Simulation summary

compound  symmetry  system  functional  remark  result
orthorhombic ZrIBr2  Cmcm, orthorhombic  -  DFT-r2SCAN  doubtful: the cells may differ in a second way, such as a distortion that only some of them made, so their differences needn't come from the stated change  density of states within about 0.4 eV of the Fermi level 0.523 states/eV per atom
tetragonal Ni3Co3Mn2  P4mm, tetragonal  neutral vacant Ni site (Va_Ni) (next to 4 Co, 4 Mn and 4 Ni), 32-atom cell  DFT-r2SCAN  -  density of states within about 0.4 eV of the Fermi level 0.748 states/eV per atom; spin polarisation near the Fermi level -51.02 %; net spin moment of the cell 58.13 μB; largest spin moment on one atom 3.684 μB
orthorhombic Ir5Nb3Ta  Imm2, orthorhombic  -  MACE-MPA-0 (machine-learned potential)  -  transverse speed of sound in a polycrystal 2.567 km/s; elastic Debye temperature 340.0 K
rhombohedral SnCd2Pb2Se5  R-3m, rhombohedral  (11-20)-oriented surface, 4.2 Å film  DFT-PBEsol  -  surface energy 0.23 J/m2
Mo2IrCo  P4/mmm  (110) surface, 5.7 Å film  DFT-HSE06  -  density of states within about 0.2 eV of the Fermi level 0.831 states/eV per atom
monoclinic InCuMgTe3  Cm, monoclinic  (010)-oriented surface, 4.4 Å film  DFT-r2SCAN  -  ionization potential 5.14 eV
PdAgZn2  Fm-3m  (110) surface, 4.3 Å film  DFT-r2SCAN  -  surface energy 1.05 J/m2
Zn5S2SeTe2  R3m  -  DFT-PBEsol  -  theoretical smallest direct gap 0.329 eV